Calculated properties

MoO(C2H5)Cl2* + H* → MoOCl2* + C2H6* step on the (110) surface of Mo
functional: harmonic transition-state theory on rev-vdW-DF2
remark: this method missed its lab check on barriers; the saddle is only one stage's, and another may be higher; DFT didn't follow the whole path
log10 k_fwd (s⁻¹ per site, unit coverages) at 200 °C: -1.9
log10 k_fwd (s⁻¹ per site, unit coverages) at 300 °C: 0.7
log10 k_fwd (s⁻¹ per site, unit coverages) at 400 °C: 2.5
log10(k_rev/s⁻¹) at 300 °C, per site at unit coverages: 4.0

*CHCC → *CH + *C2 on the Si-terminated (111) facet of NiSi2
functional: harmonic transition-state theory on rev-vdW-DF2
remark: this method missed its lab check on barriers; the surface itself rearranges; a much lower path may exist
log10 of the forward rate constant in s⁻¹ at 200 °C: -7.4
log10 of the forward rate constant in s⁻¹ at 300 °C: -3.9
log10 of the forward rate constant in s⁻¹ at 400 °C: -1.4
log10(k_rev/s⁻¹) at 300 °C, per site at unit coverages: 4.7

dissociation of Ta(NH3)F* into Ta(NH2)F* and H* on N-terminated ε-TaN(10-11)
functional: harmonic transition-state theory on optB88-vdW//rev-vdW-DF2
remark: the same calculation in rev-vdW-DF2 missed its lab check on barriers
log10 of the forward rate constant in s⁻¹ at 200 °C: 7.2
log10 of the forward rate constant in s⁻¹ at 300 °C: 8.1
log10 of the forward rate constant in s⁻¹ at 400 °C: 8.7
log10(k_rev/s⁻¹) at 300 °C, per site at unit coverages: -5.9

ring-opening reaction of cyclo[CCH(O)CH2CH2CCHCH2CH]* to adsorbed CCHCH2CHCCH2CH2CHO over Ru(0001)
functional: harmonic transition-state theory on r2SCAN+rVV10//rev-vdW-DF2
remark: the same calculation in rev-vdW-DF2 missed its lab check on barriers
log10 of the forward rate constant in s⁻¹ at 200 °C: 9.2
log10 of the forward rate constant in s⁻¹ at 300 °C: 10.0
log10 of the forward rate constant in s⁻¹ at 400 °C: 10.5
log₁₀ of the backward rate constant kb (s⁻¹) at 300 °C: 1.5

elementary step H2* → 2H* on the W(110) surface
functional: harmonic transition-state theory on optB88-vdW//rev-vdW-DF2
remark: the same calculation in rev-vdW-DF2 missed its lab check on barriers
log10 of the forward rate constant in s⁻¹ at 200 °C: 12.9
log10 of the forward rate constant in s⁻¹ at 300 °C: 12.9
log10 of the forward rate constant in s⁻¹ at 400 °C: 12.9
log10(k_rev/s⁻¹) at 300 °C, per site at unit coverages: 4.7
log10 of the reactive sticking coefficient at 300 °C: 0.0

the reaction RhF2* → RhF* + F* on Rh(111)
functional: harmonic transition-state theory on rev-vdW-DF2
remark: this method missed its lab check on barriers; no saddle, as the path falls straight to the products
log10 of the forward rate constant in s⁻¹ at 200 °C: 9.6
log10 of the forward rate constant in s⁻¹ at 300 °C: 10.4
log10 of the forward rate constant in s⁻¹ at 400 °C: 10.9
log10(k_rev/s⁻¹) at 300 °C, per site at unit coverages: 11.1

*CHCHCC → *CCHCC + *H on the Al/Co-terminated CoAl(110) facet
functional: harmonic transition-state theory on r2SCAN+rVV10//rev-vdW-DF2
remark: the same calculation in rev-vdW-DF2 missed its lab check on barriers; the slab's lower magnetic state isn't used
log10 of the forward rate constant in s⁻¹ at 200 °C: 9.0
log10 of the forward rate constant in s⁻¹ at 300 °C: 9.8
log10 of the forward rate constant in s⁻¹ at 400 °C: 10.4
log10(k_rev/s⁻¹) at 300 °C, per site at unit coverages: 6.3

CNC(CH3)NCHO* + O* → CNC(CH3)NCO* + OH* step on the (111) surface of Ir
functional: harmonic transition-state theory on r2SCAN+rVV10//rev-vdW-DF2
remark: the same calculation in rev-vdW-DF2 missed its lab check on barriers
log10 k_fwd (s⁻¹ per site, unit coverages) at 200 °C: -10.5
log10 k_fwd (s⁻¹ per site, unit coverages) at 300 °C: -6.2
log10 k_fwd (s⁻¹ per site, unit coverages) at 400 °C: -3.1
log10(k_rev/s⁻¹) at 300 °C, per site at unit coverages: -6.8